First-principles data

Q: What does PBEsol on HSE06 geometries give for a Si vacancy (charge -2; 8.8 Å into the Si from the interface; nearest its centre are Si at 1.0 Å, Si at 2.1 Å and Si at 2.1 Å) in a stack of SiO2/Si(001) stack (structure 3) (remark: atoms' shifts narrowly missed their lab check; one small model of the interface; the carrier is trapped on other atoms nearby)?
A: The defect-induced Si 2p core-level binding-energy shift without final-state effects, for an individual atom 3.6 Å from the defect centre is -0.36 eV, the initial-state Si 2p core-level shift (CLS) in binding energy due to the defect for a single atom at 3.7 Å from its centre (3rd highest in value of 3 inequivalent sites there) is -0.93 eV, the initial-state contribution to the defect-induced Si 2p binding-energy shift ΔE_B of an individual atom 3.7 Å from the defect center (algebraically 2nd highest of 3 distinct shifts at that distance) is -0.39 eV, the defect-induced ΔE_B(Si 2p) (initial state, one atom 3.7 Å from the defect center, highest of 3 distinct values there) is -0.33 eV, the mean initial-state Si 2p core-level shift (CLS) in binding energy due to the defect for 4 atoms at 3.8 Å from its centre is -0.61 eV and the mean initial-state Si 2p core-level shift (CLS) in binding energy due to the defect for 2 atoms at 3.9 Å from its centre is -0.61 eV.

Task: estimate the PBEsol on HSE06 geometries result for a Si dangling bond (backed by two Si and one O) (charge 0; spin moment 1 μB; 0.4 Å into the Si from the Si/SiO2 interface at the channel's lower face; nearest its centre are Si at 0.0 Å, O at 1.7 Å and Si at 2.4 Å) in a stack of La-doped HfO2/SiO2 on Si(001) (remark: atoms' shifts narrowly missed their lab check; one small model of the interface).
Answer: defect-induced Si 2p core-level binding-energy shift without final-state effects, for an individual atom 0.0 Å from the defect centre 0.14 eV, defect-induced O 1s core-level binding-energy shift without final-state effects, for an individual atom 1.7 Å from the defect centre 0.10 eV, mean initial-state Si 2p core-level shift (CLS) in binding energy due to the defect for 2 atoms at 2.4 Å from its centre 0.07 eV, defect-induced Si 2p core-level binding-energy shift without final-state effects, for an individual atom 3.1 Å from the defect centre 0.03 eV, defect-induced Si 2p core-level binding-energy shift without final-state effects, for an individual atom 3.6 Å from the defect centre 0.02 eV and defect-induced Si 2p core-level binding-energy shift without final-state effects, for an individual atom 3.7 Å from the defect centre 0.01 eV

Q: What does PBEsol on HSE06 geometries give for a C vacancy (charge +2; 3.8 Å into the 4H-SiC from the interface; nearest its centre are Si at 2.0 Å, Si at 2.0 Å and Si at 2.0 Å) in a stack of SiO2 layer on the 4H-SiC(11-20) surface (remark: atoms' shifts narrowly missed their lab check; one small model of the interface)?
A: The defect-induced Si 2p core-level binding energy shift (initial-state approximation, mean of 3 atoms at 2.0 Å from the defect centre, lower-valued of 2 groups there) is 1.47 eV, the defect-induced Si 2p core-level binding energy shift (initial-state approximation, single atom at 2.0 Å from the defect centre, higher-valued of 2 groups there) is 1.54 eV, the defect-induced C 1s core-level binding energy shift (initial-state approximation, mean of 3 atoms at 3.0 Å from the defect centre, lower-valued of 2 groups there) is 1.10 eV, the defect-induced C 1s core-level binding energy shift (initial-state approximation, single atom at 3.0 Å from the defect centre, higher-valued of 2 groups there) is 1.14 eV, the defect-induced C 1s core-level binding energy shift (initial-state approximation, mean of 7 atoms at 3.1 Å from the defect centre, lower-valued of 2 groups there) is 1.07 eV and the defect-induced C 1s core-level binding energy shift (initial-state approximation, single atom at 3.1 Å from the defect centre, higher-valued of 2 groups there) is 1.23 eV.